Calculated properties

[r²SCAN+rVV10] atomic O adsorbed on Ge(100)-(2×1), with one SH and one H on each dimer, and every SH on the same side of the row, coverage 0.78 per nm² (remark: a bond of the surface opens): shortest interfacial O-Ge bond, adsorbate O to substrate Ge = 1.79 Å